{"compound": "RuRhAl2", "space_group": "P2/m, no. 10", "system": "P2/m-ordered", "method": "DFT (PBE)", "formation energy per atom [eV atom⁻¹]": -0.88}